DFT results

| formula | space group | functional | volume [Å³/atom] |
|---|---|---|---|
| CrIrGa2 | Fm-3m | PBEsol | 13.7 |
| Cd2Zn3TeSSe3 | Pm | PET-OMat-S (machine-learned potential) | 26.5 |
| HgCd3S2Se2 | Cm, monoclinic | PBEsol | 26.5 |
| In3PAs2 | Imm2, orthorhombic | PET-MAD-S 1.6 (machine-learned potential) | 27.5 |
| CsZnAs | C2/m, monoclinic | HSE06 | 33.9 |
| Hf4AlP | P4/mcc | r²SCAN | 18.8 |
| V4Fe5Ga | P4/mmm, tetragonal | PBEsol | 11.4 |
| Sc3RhNi2SiGe2 | Amm2, orthorhombic | PBEsol | 15.1 |